Simulation summary

| Compound | Case | Theory | Remark | Result |
|---|---|---|---|---|
| bond scission CH₃OH(a) → CH₃O(a) + H(a) on Mo(110) with an ethylbenzene adlayer of 1.7 molecules/nm² | 1.75 nm² cell, PhEt: ethylbenzene | r²SCAN+rVV10//rev-vdW-DF2 | the same calculation in rev-vdW-DF2 missed its lab check on clean surfaces' barriers; the search may have missed a lower arrangement of the layer | energy barrier for the surface reaction from the adsorbed initial state 0.14 eV; activation energy of the reverse reaction from the separately adsorbed products 1.86 eV |
| the reaction BH3* → BH2* + H* on W(110) | - | optB88-vdW//rev-vdW-DF2 | the same calculation in rev-vdW-DF2 missed its lab check | energy barrier for the surface reaction from the adsorbed initial state 0.41 eV; transition-state energy referenced to the vapour-phase reactant -2.54 eV |
| dissociation step O₂(a) → 2 O(a) over Ru(0001) with a Cp ligand density of 1.3 nm⁻² | in-plane cell area 1.59 nm² | optB88-vdW//rev-vdW-DF2 | the same calculation in rev-vdW-DF2 missed its lab check on clean surfaces' barriers; an adsorbed state may be short-lived; it may split as it lands | energy barrier for the surface reaction from the adsorbed initial state 0.00 eV |
| decomposition of adsorbed Ti(HI)(NH)I₃ to adsorbed Ti(NH)I₃ and adsorbed HI on N/Ti-terminated TiN(100) | - | r²SCAN+rVV10//rev-vdW-DF2 | the same calculation in rev-vdW-DF2 missed its lab check; the barrier may be far too high, as the path may not begin at the reactant's lowest pose; only an estimate, as no saddle converged | energy barrier for the surface reaction from the adsorbed initial state 0.90 eV |
| the reaction SiI* → I* + Si* on Si-terminated tetragonal WSi2(112) | - | RPBE//rev-vdW-DF2 | - | energy barrier for the surface reaction from the adsorbed initial state 0.10 eV |
| the reaction Rh(acac)(CO)2* → Rh(CH3C(O)CHC(CH2)O)(CO)2* + H* on Rh(111) precovered with 5.1 O per nm² | 1.57 nm² cell, acac: acetylacetonate | optB88-vdW//rev-vdW-DF2 | the same calculation in rev-vdW-DF2 missed its lab check on clean surfaces' barriers | energy barrier for the surface reaction from the adsorbed initial state 0.57 eV; transition-state energy referenced to the vapour-phase reactant -2.06 eV; ΔΔE_TS (covered − clean, each vs. gas phase) 0.78 eV |
| reaction Ti(N(CH3)2)2Cl2* → Ti(N(CH3)2)2Cl* + Cl* on Al-terminated Al3Ti(110) | - | r²SCAN+rVV10//rev-vdW-DF2 | the same calculation in rev-vdW-DF2 missed its lab check; may include the slab's own magnetism | energy barrier for the surface reaction from the adsorbed initial state 0.50 eV; transition-state energy referenced to the vapour-phase reactant -1.81 eV |
| reaction cyclo[C(CH2CH3)CH2CH2CHCH]* → EtCpH* + H* on Si-terminated IrSi(011) (axes b < a < c) | EtCpH: 1-ethylcyclopentadiene | rev-vdW-DF2 | this method missed its lab check | energy barrier for the surface reaction from the adsorbed initial state 1.09 eV |
| reaction CCCHCHCC* → CHCHCC* + C2* on Si/Ti-terminated C54-TiSi2(131) (axes a < b < c) | - | optB88-vdW//rev-vdW-DF2 | the same calculation in rev-vdW-DF2 missed its lab check; the saddle has no imaginary mode on a rigid slab; a much lower path may exist; the saddle is mainly another motion than the bond's breaking | energy barrier for the surface reaction from the adsorbed initial state 1.69 eV |
| cyclo[CH(SiI₃)CHCHCHCH]* decomposition to adsorbed cyclopentadienyl and SiI₃* over Ni-terminated δ-Ni₂Si(100) (indexed with b < a < c) | - | rev-vdW-DF2 | this method missed its lab check | energy barrier for the surface reaction from the adsorbed initial state 0.59 eV; transition-state energy referenced to the vapour-phase reactant -2.14 eV |
| the reaction Ni(CH3CH(CH3)NC(CH3)NC(CH3)CH3)* → Ni* + CH3CH(CH3)NC(CH3)NC(CH3)CH3* on Al/Ni-terminated NiAl(110) | - | RPBE//rev-vdW-DF2 | - | energy barrier for the surface reaction from the adsorbed initial state 0.80 eV |
| CH₂CCHC* → CHCCHC* + H* on the Al-terminated θ-CuAl₂(001) surface | - | RPBE//rev-vdW-DF2 | the surface itself rearranges | energy barrier for the surface reaction from the adsorbed initial state 1.27 eV |
| the reaction Ir(MeCp)(chd)* → Ir(cyclo[C(CH2)CHCHCHCH])(chd)* + H* on Ir(111) precovered with 7.4 O per nm² | 1.61 nm² cell, chd: 1,3-cyclohexadiene | RPBE//rev-vdW-DF2 | an adsorbed state may be short-lived; the barrier may be too high, as the path starts above the reactants' lowest state; the reactant is unbound in this method, so this means little | energy barrier for the surface reaction from the adsorbed initial state 1.17 eV |
| elementary step RuCl₂* + * → RuCl* + Cl* on RuAl(100) with Al termination | - | rev-vdW-DF2 | this method missed its lab check | energy barrier for the surface reaction from the adsorbed initial state 0.31 eV |
| reaction star-C4* → CCC* + C* on Ni/Si-terminated NiSi(111) | star-C4: three bare carbon atoms around a fourth | r²SCAN+rVV10//rev-vdW-DF2 | the same calculation in rev-vdW-DF2 missed its lab check; the surface itself rearranges | energy barrier for the surface reaction from the adsorbed initial state 1.33 eV |
| elementary step CH₂NH₂* + * → CHNH₂* + H* on Al₃Ta(110) with Al termination | - | r²SCAN+rVV10//rev-vdW-DF2 | the same calculation in rev-vdW-DF2 missed its lab check | energy barrier for the surface reaction from the adsorbed initial state 1.56 eV |
| CH₃C(CH₂)OH(ads) → CH₂C(CH₂)OH(ads) + H(ads) on the Cu(111) surface | - | optB88-vdW//rev-vdW-DF2 | the same calculation in rev-vdW-DF2 missed its lab check | energy barrier for the surface reaction from the adsorbed initial state 1.26 eV; transition-state energy referenced to the vapour-phase reactant 0.58 eV |
| the reaction CH3OH* → CH3O* + H* on Si-terminated PtSi(011) (axes b < a < c) | - | RPBE//rev-vdW-DF2 | - | energy barrier for the surface reaction from the adsorbed initial state 0.37 eV; transition-state energy referenced to the vapour-phase reactant 0.12 eV |
| C–H scission of CpH* to (Cp)* and H* over the IrAl(110) facet terminated by aluminum and iridium | - | optB88-vdW//rev-vdW-DF2 | the same calculation in rev-vdW-DF2 missed its lab check | energy barrier for the surface reaction from the adsorbed initial state 1.08 eV; transition-state energy referenced to the vapour-phase reactant -0.78 eV |
| reaction AlH3(N(CH3)3)* → AlH2(N(CH3)3)* + H* on Al/Sc-terminated Al3Sc(111) precovered with 16.4 Al per nm² | in-plane cell area 1.16 nm² | optB88-vdW//rev-vdW-DF2 | the same calculation in rev-vdW-DF2 missed its lab check on clean surfaces' barriers; the surface itself rearranges; the barrier may be too high, as the path starts above the reactants' lowest state | energy barrier for the surface reaction from the adsorbed initial state 0.55 eV |
| surface reaction Al(iPr-amd)(CH₃)(ads) → Al(CH₃)(ads) + iPr-amd(ads) on CoAl(110) (Al/Co termination) | iPr-amd: N,N'-diisopropylacetamidinate | optB88-vdW//rev-vdW-DF2 | the same calculation in rev-vdW-DF2 missed its lab check | energy barrier for the surface reaction from the adsorbed initial state 0.62 eV |
| Mo(HF)(NH)F₃* → Mo(NH)F₃* + HF* on the Mo/N-terminated β-Mo₂N(001) surface | - | rev-vdW-DF2 | this method missed its lab check | energy barrier for the surface reaction from the adsorbed initial state 0.10 eV |